First-principles data

an O vacancy with added 2 F near the interface of amorphous Al2O3 on β-Ga2O3(-201), 0.7 Å into the amorphous Al2O3 from interface 2 by DFT-r2SCAN (remark: one site in one model; shallow levels aren't counted; includes a wider rearrangement of the stack) -> stable charge with the Fermi level at the VBM of β-Ga2O3 1 e, stable charge with the Fermi level at the CBM of β-Ga2O3 0.00 e